Calculated properties

a 4-atom Cu cluster on α-cristobalite SiO2(101) with 4.9 Cl per nm² by r2SCAN+rVV10 (remark: this method missed its lab check; reactions weren't searched for, so a lower one may exist) -> energy of the configuration with broken surface bonds relative to the lowest-energy intact one -2.01 eV
coincidence interface of Al3Sc(111) with N-terminated TiN(111), matched at 1:4 surface cells, rotated by 0°, TiN strained by -3.4% and -3.4% by DFT (r2SCAN) (remark: an idealized interface; the partner is strained, as a thick film wouldn't be) -> closest approach of Al and N atoms across the interface 1.98 Å, closest approach of Al and Ti atoms across the interface 2.95 Å, closest approach of Sc and N atoms across the interface 2.16 Å, closest approach of Sc and Ti atoms across the interface 3.10 Å
SiGe (F-43m) with Al on 6.25% of the Si sites (1.5×10²¹ cm⁻³), ordered alloy, periodic array of neutral dopants, at the undoped r2SCAN lattice, no spin-orbit coupling by TASK on r2SCAN geometries (remark: not checked against measurements) -> hole–dopant coupling strength (RMS matrix element × cell volume, Δk = 0.80 Å⁻¹, 0.36 eV from the VBM) 90 eV Å³
Si in Fd$\bar{3}$m, gallium at a substitutional silicon site at the extrinsic stacking fault on the (111) plane, charge 0, with its carrier, as in a heavily doped crystal by r2SCAN (VASP) -> net atomic charge of Ga from Bader analysis, site nearest the fault plane 0.1 e, distance from Ga on the site closest to the fault plane to its nearest Si neighbor 2.368 Å, off-site shift Δr(Ga) at the site closest to the fault 0.01 Å, net atomic charge of Ga from Bader analysis, far from the fault 0.1 e, shortest Ga–Si bond length far from the fault 2.375 Å, Ga off-site displacement (far from the fault plane) 0.01 Å